First-principles data

formula; symmetry; system; method; remark; result
In3Ga3PSb5; Pmm2; -2.4% biaxial strain in the (001) plane; TM; -; near-Fermi-level density of states (DOS, window half-width ≈ 0.4 eV) 0.375 states/eV per atom
monoclinic Nb₃Ta₈; C2/m, #12; -2% biaxial strain in the (001) plane; r²SCAN; -; "near-Fermi-level density of states (DOS, window half-width ≈ 0.4 eV) 1.275 states/eV per atom; E_strain 12.53 meV per atom; mean in-plane stress (negative in compression) -5.514 GPa"
MgAg4P2; P42/mnm; -; PBEsol; doubtful; near-Fermi-level density of states (DOS, window half-width ≈ 0.4 eV) 0.142 states/eV per atom
trigonal Zn₂Au₂Ba₃P₄; P3̄m1, #164; -3% biaxial strain in the (0001) plane; optPBE-vdW; -; "near-Fermi-level density of states (DOS, window half-width ≈ 0.4 eV) 0.204 states/eV per atom; mean in-plane stress (negative in compression) -3.497 GPa"